Calculated properties

4H-SiC (P63mc), complex of a gallium atom occupying a silicon lattice site and a silicon antisite on the carbon site, 4H polytype, charge 0, spin 1/2, on the hexagonal site of Si and the quasi-cubic site of C, about Cs symmetry, nucleus: C with 4 Si at 1.87 to 1.90 Å, 3.11 Å from the atom with the most spin, mean of 2 alike by HSE -> isotropic ¹³C hyperfine coupling constant 10.2 MHz, b(¹³C) (where A∥ = a + 2b) 5.12 MHz, spin density integrated over the atom's Voronoi cell 0.046 electrons, atomic s spin population ρ_s (PAW sphere) 0.003 electrons, l = 1 component of the spin population in the atom's PAW sphere 0.027 electrons
C (Fd-3m), Be on C's site next to Si on C's site, charge -1, spin 1/2, about C3v symmetry, nucleus: C with 4 C at 1.54 to 1.56 Å, 4.23 Å from the atom with the most spin, mean of 3 alike by r2SCAN on HSE06 geometries (remark: in a test radical the isotropic part was over 25% off the all-electron value) -> isotropic ¹³C hyperfine coupling constant 8.28 MHz, b(¹³C) (where A∥ = a + 2b) 0.63 MHz